## Al2 As4 Mg1 Si1 (space group I-4)
r²SCAN, of the electrons alone, at long wavelengths results
birefringence δ: 0.009
index of refraction (n): 2.932